Calculated properties

PET-OMat-S (machine-learned potential) run on TiNb₂N (P4/nmm) finished: bulk modulus = 191 GPa
PBEsol+SOC run on KVI₃ (P6₃/mmc) (remark: not the ground state) finished: largest spin moment on one atom = 2.612 μB, largest orbital moment on one atom, in size = 0.030 μB
MACE-MPA-0 (machine-learned potential) run on Ca₂Zn₃STe₄ (R3m) finished: volume = 32.9 Å³/atom
DFT (PBEsol) run on SrZnSn (P6₃/mmc) (remark: without LO-TO splitting) finished: top optical phonon = 192 cm-1